DFT results

formula; space group; system; method; remark; result
cubic Ni; Fm-3m; freestanding 1.2 nm thick membrane with (111) surface orientation, made, thickness of 6 atomic planes; r²SCAN on rescaled PBEsol geometries; this method missed its lab check on elements' work functions; work function 4.88 eV
orthorhombic PdSi; Pnma; freestanding 0.86 nm thick membrane with (010) surface orientation, made, thickness of 5 atomic planes; RPBE on rescaled r²SCAN geometries; this method missed its lab check on elements' work functions; work function 4.54 eV
tetragonal TiAl; P4/mmm; isolated [100] nanowire with a diameter of 1.01 nm, made, 4-atom-cell indexing, 20-atom axial period of stoichiometry Al10Ti10; PBEsol on rescaled r²SCAN geometries; this method missed its lab check on elements' work functions; work function 3.57 eV
adsorbed oxygen atoms on the Al-terminated D0₂₃-ZrAl3(110) surface; -; 1.47 nm² surface supercell; rev-vdW-DF2; lies above a mixture of thinner and denser layers in rev-vdW-DF2; "eΦ at an adsorbate coverage of 4.1 per nm² 4.53 eV; q_Bader per adsorbate (average, 4.1 nm⁻²) -1.66 e; eΦ at an adsorbate coverage of 6.1 per nm² 4.84 eV; q_Bader per adsorbate (average, 6.1 nm⁻²) -1.66 e"
tetragonal Ru2Al3; I4/mmm; freestanding 0.65 nm thick membrane with (110) surface orientation, made, thickness of 3 atomic planes; RPBE on rescaled r²SCAN geometries; this method missed its lab check on elements' work functions; work function 4.40 eV
cubic AuAl2; Fm-3m; freestanding 3.12 nm thick membrane with (111) surface orientation, made, 27 atomic planes, both surfaces ending in Al 0.87 Å above the adjacent Au plane as cut; RPBE on rescaled r²SCAN geometries; this method missed its lab check on elements' work functions; work function 4.25 eV
CH2CHCHCH2 on Rh(100); -; 1.16 nm² surface supercell; rev-vdW-DF2; -; "eΦ at an adsorbate coverage of 0.9 per nm² 4.79 eV; q_Bader per adsorbate (average, 0.9 nm⁻²) -0.15 e; eΦ at an adsorbate coverage of 1.7 per nm² 4.38 eV; q_Bader per adsorbate (average, 1.7 nm⁻²) -0.20 e; eΦ at an adsorbate coverage of 2.6 per nm² 4.14 eV; q_Bader per adsorbate (average, 2.6 nm⁻²) -0.25 e"
SiF on Ti5Si3(0001) with mixed Si/Ti termination; -; 1.44 nm² surface supercell; rev-vdW-DF2; -; "eΦ at an adsorbate coverage of 14.6 per nm² 7.10 eV; q_Bader per adsorbate (average, 14.6 nm⁻²) -0.20 e"
hexagonal NbSi2; P6_222; freestanding 1.1 nm thick membrane with (0001) surface orientation, made, thickness of 5 atomic planes; r2SCAN; this method missed its lab check on elements' work functions; work function 4.06 eV
NbAs; I41md; free-standing 1.13 nm thick (112) film, 10 atomic layers, unlike faces with the top one Nb-terminated, with 3.2 Cl atoms/nm² adsorbed in an ordered layer on the top face; r2SCAN; "this method missed its lab check on elements' work functions; magnetic here, unlike the bulk, perhaps spuriously"; WF (avg. of top and bottom faces) 4.59 eV
orthorhombic HfSi2; Cmcm; isolated [001] nanowire with a diameter of 0.41 nm, made, wire stoichiometry HfSi2, 3 atoms in the 1D unit cell; PBEsol on rescaled r²SCAN geometries; "this method missed its lab check on elements' work functions; counted from a Fermi level inside its gap"; work function 4.14 eV
initially clean ZrN(100) with 7.2 nm⁻² N exchanged for O; -; surface unit cell of 0.84 nm²; RPBE//r²SCAN+rVV10; -; "work function Φ 2.46 eV; work function shift with respect to the unmodified surface 0.33 eV"
TiSi2; Fddd; free-standing 0.87 nm thick (111) film, with a the shortest axis and c the longest, 14 atomic layers, both faces Si-terminated and cut 0.28 Å above the next Si layer, with 4.4 N atoms/nm² adsorbed in an ordered layer on the top face; r2SCAN; this method missed its lab check on elements' work functions; WF (avg. of top and bottom faces) 4.90 eV
TaC; Fm-3m; free-standing 0.89 nm thick (100) film, 4 atomic layers; RPBE on rescaled r²SCAN geometries; this method missed its lab check on elements' work functions; work function 3.37 eV
initially unpassivated copper (100) surface with sulfur adsorbed to an areal density of 15.8 atoms/nm²; -; surface unit cell of 1.01 nm²; RPBE//r²SCAN+rVV10; "a rebuilt layer, which a real surface needn't reach; r2SCAN+rVV10 missed its lab check on level shifts"; "work function Φ 5.25 eV; work function shift with respect to the unmodified surface 0.91 eV"
tetragonal MoSi2; I4/mmm; freestanding 2.94 nm thick membrane with (110) surface orientation, made, 13 atomic layers thick, top surface covered by an ordered hydrogen overlayer at 5.6 atoms nm⁻²; r2SCAN; this method missed its lab check on elements' work functions; WF (avg. of top and bottom faces) 4.80 eV
η2-CuAl(001) (Al/Cu-terminated, axes b < c < a) with a CH adlayer; -; 1.23 nm² surface supercell; rev-vdW-DF2; -; "eΦ at an adsorbate coverage of 0.8 per nm² 4.04 eV; q_Bader per adsorbate (average, 0.8 nm⁻²) -1.67 e; eΦ at an adsorbate coverage of 4.1 per nm² 4.02 eV; q_Bader per adsorbate (average, 4.1 nm⁻²) -1.69 e"
NO/NiAl(100) adlayer system with Al termination; -; 1.0 nm² surface supercell; rev-vdW-DF2; -; "eΦ at an adsorbate coverage of 1.0 per nm² 4.43 eV; q_Bader per adsorbate (average, 1.0 nm⁻²) -2.46 e; eΦ at an adsorbate coverage of 3.0 per nm² 4.77 eV; q_Bader per adsorbate (average, 3.0 nm⁻²) -2.43 e; eΦ at an adsorbate coverage of 6.0 per nm² 4.76 eV; q_Bader per adsorbate (average, 6.0 nm⁻²) -2.43 e"
initially unpassivated silver (111) surface with bromine adsorbed to an areal density of 6.9 atoms/nm²; -; surface unit cell of 0.86 nm²; r²SCAN+rVV10; "a rebuilt layer, which a real surface needn't reach; this method missed its lab check on level shifts"; "work function Φ 5.62 eV; work function shift with respect to the unmodified surface 1.11 eV"
hexagonal WC; P-6m2; freestanding 1.28 nm thick membrane with (0001) surface orientation, made, 9 atomic layers thick, W-terminated top and bottom, top side covered with 6.8 ordered O adatoms per nm²; RPBE on rescaled r²SCAN geometries; this method missed its lab check on elements' work functions; WF (avg. of top and bottom faces) 5.04 eV
cubic Ir; Fm-3m; isolated [100] nanowire with a diameter of 2.04 nm, made, 88 atoms/cell; r2SCAN; this method missed its lab check on elements' work functions; work function 5.16 eV
cubic OsAl; Pm-3m; freestanding 0.43 nm thick membrane with (111) surface orientation, made, 5 atomic planes, top and bottom surfaces terminated by aluminum; RPBE on rescaled r²SCAN geometries; this method missed its lab check on elements' work functions; work function 4.62 eV
hexagonal TaN; P-6m2; freestanding 3.05 nm thick membrane with (10-10) surface orientation, made, Ta-terminated upper face, dissimilar lower face, 24 atomic layers; r2SCAN; this method missed its lab check on elements' work functions; WF (avg. of top and bottom faces) 5.51 eV
cubic ScAl; Pm-3m; freestanding 1.86 nm thick membrane with (100) surface orientation, made, 11 atomic planes, top and bottom surfaces terminated by aluminum; RPBE on rescaled r²SCAN geometries; this method missed its lab check on elements' work functions; work function 3.74 eV